DFT results

Na₃MnIn₃O₈ (sodium manganese indium oxide) [R3̄m, #166] by r²SCAN+U -> E_above_hull 20 meV atom⁻¹, mass density 5.24 g cm⁻³
Cu₆MgO₈ (copper magnesium oxide) [Fm3̄m, #225] by r²SCAN -> volume-normalised absorption cross-section of a small spherical particle in water over 400–700 nm 18 μm²/μm³, volume-normalised absorption cross-section of a small spherical particle in water over 700–1350 nm 9.8 μm²/μm³
ZnCr₂GeO₆ [R3, #146] by r²SCAN+U -> mh (∥ ab) 8.6 m_e, effective mass of holes in the c direction 5.5 m_e
YCuGe [P63/mmc] by r²SCAN -> Y-site Vzz -1.04 ×10²¹ V/m², EFG asymmetry (Y) 0.00, Cu-site Vzz 6.99 ×10²¹ V/m², EFG asymmetry (Cu) 0.00, Cu quadrupolar coupling constant CQ (absolute value) 37.2 MHz, maximum copper nuclear quadrupole resonance (NQR) frequency 18.6 MHz
Y₂AuGa intermetallic [P2₁/m, #11] by r²SCAN -> real dielectric function ε1(633 nm) -4.4, ε″(633 nm) 16
Na₂Pb₃Te₄ (sodium lead telluride) [C2/m, #12] by HSE06 -> calculated bandgap energy 1.74 eV
Cs4CuP2Cl12 [C2/m] by r²SCAN+rVV10 -> magnetization M 0.00 μB/atom
TiAuZnAl intermetallic [Pmmm, #47] by r²SCAN -> formation energy per atom -0.41 eV per atom
Ag₃In₂(AsO₄)₃ [C2/c, #15] by r²SCAN -> elastic stiffness constant C46 -2.4 GPa
ordered W₅Ge₀.₅Si₂.₅ [I422, #97] by r²SCAN -> electron occupation of the 5d subshell per tungsten atom 5.2, occupied W 5d band center relative to the Fermi level -3.51 eV, electron occupation of the 4s subshell per germanium atom 1.2, occupied Ge 4s band center relative to the Fermi level -11.20 eV, electron occupation of the 4p subshell per germanium atom 2.9, occupied Ge 4p band center relative to the Fermi level -5.73 eV
Sr₂Pd₃AlSn₄ intermetallic [P4̄m2, #115] by r²SCAN -> minimum palladium–tin bond distance d_min 2.67 Å, minimum aluminum–tin bond distance d_min 2.76 Å, minimum strontium–tin bond distance d_min 3.45 Å
W₆AlGe (tungsten aluminum germanide) [Pm3̄, #200] by r²SCAN -> intraband plasma frequency 5.27 eV, rms band velocity at the Fermi level 5.98 ×10⁵ m/s, ρ0λ product 11.2 ×10⁻¹⁶ Ω m²
Rb₂Pd₃ZrS₆ (rubidium palladium zirconium sulfide) [Fmmm, #69] by r²SCAN -> conduction-band density-of-states effective mass 1.2 m_e, effective conduction band density of states (300 K) 3.3e+19 cm⁻³, energy separation between the two lowest conduction bands 0.14 eV, hole mass 2.2 m_e, DOS effective mass m*_DOS (holes) 5.6 m_e, VB effective density of states at room temperature 3.3e+20 cm⁻³
FeNi₅Pt₂ intermetallic [I4/mmm, #139] by r²SCAN -> avg. Bader charge (Fe) 0.53 e, avg. Bader charge (Ni) 0.06 e, avg. Bader charge (Pt) -0.41 e
K₄Y₃NpSe₈ (potassium yttrium neptunium selenide) [R3̄m, #166] by r²SCAN+rVV10 -> largest sphere-integrated spin magnetic moment 3.73 Bohr magnetons
Ba₂RhBi₆ intermetallic [P3̄m1, #164] by r²SCAN+rVV10 -> reflectance at a wavelength of 450 nm 55 %, reflectance at a wavelength of 550 nm 61 %, reflectance at a wavelength of 633 nm 64 %, reflectance at a wavelength of 650 nm 64 %